Calculated properties

Si: the Si(001) surface with 2 As, 1 P and 1 H added, structure 6b48cc / PBEsol / energy difference ΔE with respect to the starting configuration 0.57 eV